With RPBE on r2SCAN+rVV10 geometries, we obtain for a shorted capacitor of polar (Pca21) Hf0.5Zr0.5O2 (001) between Mo(110) electrodes (8 cation planes thick, ordered alloy, bcc Mo strained to fit the film, abrupt single-domain model, polarization counted from cubic fluorite, with Zr in place of all the outermost cations at its top interface) (remark: not checked against measurements; such voltages were far off in lab checks, mostly with the wrong sign) a built-in voltage (Φ_Bn,top − Φ_Bn,bottom)/q at D = 0 of 0.39 V.